formula, case, theory, remark, result
Si(111) surface with each topmost Si atom bonded to one H atom, "etch step (*Si)SiH3 + HF(g) + H2O(g) → *SiH + H2O(g) + SiH3F(g) (HF breaking the last Si-Si back bond, with H2O as the proton's relay), cell area 1.15 nm²", r2SCAN+rVV10, "its k-points omit Γ, so the gap may be too wide", "E_HOMO (slab, before reaction, vs. vacuum) -5.05 eV; LUMO level of the slab before the etch step (E_vac = 0) -3.62 eV; E_HOMO of the reacted slab (E_vac = 0, any gas product removed) -5.05 eV"
"methylated amorphous SiO2 (a model of SiOCH), with 2.8 Si-CH3 and 1.4 OH per nm²", "inhibitor layer of HCOOH (bound by HCOOH + OH* → CHO2* + H2O), 1.45 nm² cell, 0.7 molecules per nm²", r2SCAN+rVV10, one patch of a glass that a learned potential made; the slab may have a lower form, "slab highest occupied molecular orbital (HOMO) energy, E − E_vac -7.23 eV; E_CBM − E_vac of the slab -1.39 eV"